Computed values

- bare Mo(110) against ZrO₂(1̄11) (monoclinic, hydroxylated, 4.5 bridging OH per nm²), initial uptake of bis(ethylbenzene)molybdenum with no inhibitor, precursor at 10 Pa: transition-state theory on optB88-vdW//r2SCAN+rVV10 (no better than guessing on published processes) (remark: r2SCAN+rVV10 missed its lab check on sticking probabilities; first steps on ideal surfaces, not a film's selectivity; the limits are for a further step that takes 1 s or no time; this approach missed its lab check on selectivity; uptake on Mo(110) may be too high; uptake on ZrO2 is rough) lower limit of log10 of the uptake rate on Mo(110) over that on ZrO2 (150 °C) 5.6, lower limit of log10 of the uptake rate on Mo(110) over that on ZrO2 (250 °C) 5.6, lower limit of log10 of the uptake rate on Mo(110) over that on ZrO2 (350 °C) 5.6, upper limit of log10 of the uptake rate on Mo(110) over that on ZrO2 (150 °C) 9.4, upper limit of log10 of the uptake rate on Mo(110) over that on ZrO2 (250 °C) 9.8, upper limit of log10 of the uptake rate on Mo(110) over that on ZrO2 (350 °C) 9.0